DFT results

Within r2SCAN, NbTa$_2$AsSb$_2$ (#38) is found to have an energy of formation of -0.25 eV/atom.

CaHfO$_3$ (calcium hafnium oxide) (#161) was studied in r2SCAN (remark: doubtful: two programs disagree under PBEsol), where its energy of formation equals -3.64 eV/atom. Experimentally, CaHfO3 (Pnma) has a formation enthalpy of -433 kcal/mol (298 K).

Sc$_2$AsSe (#194) was studied in r2SCAN, where its energy of formation equals -1.79 eV/atom.

Within PET-OMat-S (machine-learned potential), the La-Ni-Sn compound La$_2$NiSn (#160) is found to have an energy of formation of -0.43 eV/atom.

Sn$_4$CdS$_2$Se$_3$ (#160) was studied in LDA (remark: doubtful: it includes the strain energy of another functional's geometry), where its energy of formation equals -0.26 eV/atom.

Cs2Ba2AsSb (P4mm) was studied in r2SCAN, where its energy of formation equals -0.97 eV/atom.

Within r²SCAN-L, the Sc-Zr compound ScZr$_3$ (#123) (remark: doubtful: it includes the strain energy of another functional's geometry) is found to have an energy of formation of 0.04 eV/atom.

Ca$_6$SnS$_8$ (calcium tin sulfide) (#225) was studied in PBEsol, where its energy of formation equals -1.86 eV/atom.

GaV$_4$SiC$_2$ (#187) was studied in r²SCAN+SOC, where its energy of formation equals -0.61 eV/atom.

Within PET-OMAD-S (machine-learned potential), TaB$_2$ (tantalum diboride) (#59) is found to have an energy of formation of -0.39 eV/atom. Experimentally, TaB2 (P6/mmm) has a formation enthalpy of -50.2 kcal/mol.

Within r2SCAN, MgHg4Se5 (R3m) is found to have an energy of formation of -0.49 eV/atom.

AuZn2Ga (P4/mmm) was studied in HSE06, where its energy of formation equals -0.13 eV/atom.

Ta$_4$Ti$_2$C$_3$ (tantalum titanium carbide) (#157) was studied in TM, where its energy of formation equals -0.69 eV/atom.

SrZn$_2$O$_3$ (strontium zinc oxide) (#71) was studied in MACE-MPA-0 (machine-learned potential), where its energy of formation equals -1.97 eV/atom.

Within r2SCAN, LiRbH$_2$I$_4$ (#23) is found to have an energy of formation of -0.89 eV/atom.

Within LDA, barium titanium nitride (BaTiN₂) (P4/nmm) is found to have an energy of formation of -1.58 eV/atom.